Formula & Space group & Theory & Result \\
\hline
FeAlF5 & Immm & HSE06 & net magnetic moment 0.6 μB/atom \\
W2Mo4C5Si & P3m1 & r2SCAN & formation energy -0.1 eV/atom \\